Calculated properties

compound & symmetry & system & theory & remark & substitution energy [eV] \\
\hline
Nb2MoVS8 & P-6m2 & P substituting for S (site 2 of 4), 1 in 24 & HSE06+D3(BJ) & - & 2.01 \\
Rb$_2$AcLaSe$_4$ & P2/m & $\mathrm{Ba_{La}}$, 1 out of 4 & r2SCAN+D3(BJ) & - & 2.38 \\
HfTi3C3N & R3m & Bi substituting for Hf, 1 in 4 & GGA-PBEsol & - & 8.10 \\
Nb$_4$W$_2$Mo$_3$ & P$\bar{3}$m1 & $\mathrm{Hf_{Nb}}$ (14-fold site), 1 out of 16 & BLYP & doubtful: it includes the strain energy of another functional's geometry & 0.07 \\
ScInS$_2$ & R$\bar{3}$m & $\mathrm{Pb_{In}}$, 1 out of 7 & PET-OMat-S (machine-learned potential) & - & 0.47 \\
Pt$_2$AuZn$_7$ & P3m1 & $\mathrm{Co_{Pt}}$ (8-fold site), 1 out of 6 & r2SCAN+rVV10 & doubtful & 2.54 \\
Mg2GeO4 & Fd-3m & Fe substituting for Mg, 1 in 16 & GGA-PBEsol & - & 4.01 \\
TbIr₃B₂ & P6/mmm & C_B, 1 in 12 & GGA-PBEsol & - & 2.26 \\
PtAuGa$_2$ & P$\bar{3}$m1 & $\mathrm{Pd_{Au}}$, 1 out of 9 & r2SCAN+SOC & doubtful: it includes the strain energy of another functional's geometry & -0.62 \\
orthorhombic MgSiN$_2$ & - & $\mathrm{Pt_{Si}}$, 1 out of 8 & r²SCAN & - & 8.53 \\
CuInTe2 & I-42d & Zr substituting for In, 1 in 10 & PET-OMat-S (machine-learned potential) & - & -0.13 \\
AgMnTiS$_4$ & Imma & $\mathrm{Cu_{Ag}}$, 1 out of 4 & GGA-PBEsol & - & -0.56 \\
Sr$_2$AgGeSi$_2$ & Fmmm & $\mathrm{C_{Si}}$, 1 out of 8 & GGA-PBEsol & - & 2.53 \\
AgAl5 & P3m1 & Cu substituting for Ag (site 2 of 2), 1 in 8 & r2SCAN+D4 & doubtful: it includes the strain energy of another functional's geometry & -0.06 \\
HfTi$_4$Mo$_3$Si$_8$ & Pmm2 & $\mathrm{As_{Si}}$ (site 2 of 4), 1 out of 16 & HSE & - & 0.02 \\
Li$_2$UN$_2$ & P$\bar{3}$m1 & $\mathrm{C_{N}}$, 1 out of 18 & GGA-PBEsol & - & 2.31 \\